First-principles data

With HSEsol, we obtain for a (0001) film of La2Pd6P (about 11 Å thick (on the ordered crystal's own axes), with Ni for the outermost Pd) a computed electronic band gap of 0.0 eV.

With rSCAN, we obtain for MgCdZnSe3 (P3m1, trigonal) a computed electronic band gap of 1.5 eV.

Calculations on a Hg3Zn2Se2Te3(010) slab (Cm, monoclinic) (8.7 Å slab) with HSE06 yield a computed electronic band gap of 1.7 eV.

Calculations on the (10-10) surface of LaRh2 (P63/mmc) (13.9 Å film) with HSE06 yield a computed electronic band gap of 0.0 eV. As measured, bulk LaRh2 (Fd-3m) has a band gap of 0 eV (a metal, no gap).